Simulation summary

Y₄As₃Bi in No. 65, fixed Y₄Sb₃Bi cell by HSE06 -> calculated electronic band gap 0.0 eV
InRuMg₂ in No. 194 by r2SCAN -> electronic DOS in a window of about ±0.2 eV centered on the Fermi energy 0.496 states/eV per atom
BaEr2NiO5 in Immm by HSE06 (remark: doubtful) -> calculated electronic band gap 2.6 eV
Pt₉CoW₂ in No. 123 by r2SCAN -> net spin moment 0.1 Bohr magnetons per atom